Ba2Ag4BiAs3 in P-4m2, neutral Ag-on-As antisite (4-fold site), 30-atom cell, from the pure elements
functional: HSE06
remark: doubtful: it includes the strain energy of another functional's geometry
defect formation enthalpy ΔHf: 0.09 eV

MnTl2Cl2Br4 in I4/mmm, Cl_i^{×}, 36-atom supercell, referenced to the pure elements
functional: PBEsol
remark: doubtful: the cell's symmetry or starting geometry may have kept it from a lower structure
defect formation enthalpy ΔHf: 1.49 eV

CuSrGe in P4/nmm, V_Cu^{×}, 24-atom supercell, referenced to the pure elements
functional: r2SCAN
defect formation enthalpy ΔHf: 0.82 eV

Ga3B5N4As4 in Cm, neutral As-on-Ga antisite (next to 2 N), 32-atom cell, from the pure elements
functional: rMS-RPBEl
remark: doubtful: it includes the strain energy of another functional's geometry
defect formation enthalpy ΔHf: 1.61 eV

lithium manganese(III) oxide in Fddd, O_i^{×}, 32-atom supercell, referenced to the pure elements
functional: HSE06
remark: doubtful: it includes the strain energy of another functional's geometry
defect formation enthalpy ΔHf: 2.27 eV

MgNa4Si2Se6 in C2, Mg_Na^{×} (site 3 of 4), 26-atom supercell, referenced to the pure elements
functional: PET-OMat-S+D3(BJ) (machine-learned potential)
defect formation enthalpy ΔHf: 0.78 eV

Ti3WAl2C2 in P3m1, neutral W-on-Al antisite (next to 6 Al and 6 Ti), 32-atom cell, from the pure elements
functional: r2SCAN
defect formation enthalpy ΔHf: 2.16 eV

Sn3Pd2IrLa3 in P-62m, Pd_La^{×}, 27-atom supercell, referenced to the pure elements
functional: r2SCAN-L
remark: doubtful: it includes the strain energy of another functional's geometry
defect formation enthalpy ΔHf: 2.69 eV

In8NiMg2 in P4/mmm, V_Mg^{×}, 33-atom supercell, referenced to the pure elements
functional: PET-OMat-S (machine-learned potential)
defect formation enthalpy ΔHf: 0.21 eV

Nb2MoReSe8 in Pmm2, neutral Re-on-Se antisite (site 2 of 4), 24-atom cell, from the pure elements
functional: r2SCAN+rVV10
defect formation enthalpy ΔHf: 4.62 eV

In4AuTi5 in P4/mmm, V_In^{×} (site 1 of 2), 40-atom supercell, referenced to the pure elements
functional: r2SCAN
defect formation enthalpy ΔHf: 2.65 eV

Cu2ZnI4 in P-42m, neutral Cu interstitial, 28-atom cell, from the pure elements
functional: PBEsol+D3(BJ)
remark: doubtful: it includes the strain energy of another functional's geometry
defect formation enthalpy ΔHf: 2.34 eV

Co2RhHf3 in P4/mmm, Co_Hf^{×} (8-fold site), 24-atom supercell, referenced to the pure elements
functional: PET-OMat-S (machine-learned potential)
defect formation enthalpy ΔHf: 1.50 eV

tetragonal silver tetraiodomercurate, V_Ag^{×} (site 1 of 2), 35-atom supercell, referenced to the pure elements
functional: r2SCAN
defect formation enthalpy ΔHf: 1.04 eV

IrB3 in P63/mmc, neutral Ir vacancy, 32-atom cell, Ir-rich
functional: optB88-vdW
remark: doubtful: it includes the strain energy of another functional's geometry
defect formation enthalpy ΔHf: -0.04 eV

In5PAsSb3 in Imm2, V_In^{×} (site 3 of 5), 30-atom supercell, referenced to the pure elements
functional: PET-MAD-S 1.6 (machine-learned potential)
defect formation enthalpy ΔHf: 2.68 eV

Ga10NiCoSc2 in P4/mmm, Sc_Ga^{×} (next to 2 Co, 7 Ga and 2 Sc), 28-atom supercell, referenced to the pure elements
functional: r2SCAN
defect formation enthalpy ΔHf: -0.03 eV

Sn3ZnPt4Ca2 in P-4m2, V_Sn^{×} (5-fold site), 30-atom supercell, referenced to the pure elements
functional: PET-OMat-S (machine-learned potential)
remark: doubtful: it relaxed to a cell whose proportions differ from the given one's by over 8%
defect formation enthalpy ΔHf: 1.90 eV

ZrTi2NiSi4 in Pm, neutral Ni vacancy, 32-atom cell, from the pure elements
functional: SevenNet-0 (machine-learned potential)
defect formation enthalpy ΔHf: 1.42 eV

Zn7IrSr2 in P-4m2, V_Sr^{×}, 30-atom supercell, referenced to the pure elements
functional: r2SCAN+D3(BJ)+SOC
defect formation enthalpy ΔHf: 3.44 eV

Cd5Zn3Se8 in Cm, neutral Zn interstitial, 32-atom cell, from the pure elements
functional: LDA
remark: doubtful: it includes the strain energy of another functional's geometry
defect formation enthalpy ΔHf: 1.51 eV

Zn2CdS3 in Imm2, V_S^{×} (next to 1 Cd and 3 Zn), 30-atom supercell, referenced to the pure elements
functional: PET-OMat-S (machine-learned potential)
defect formation enthalpy ΔHf: 3.15 eV

Ni2Pt3Co in C2/m, Co_Ni^{×} (site 2 of 3), 36-atom supercell, referenced to the pure elements
functional: PBEsol
defect formation enthalpy ΔHf: 0.01 eV

TaW3S5Se3 in Cm, neutral Se-on-W antisite (site 2 of 3), 24-atom cell, from the pure elements
functional: LDA
remark: doubtful: it includes the strain energy of another functional's geometry
defect formation enthalpy ΔHf: 4.37 eV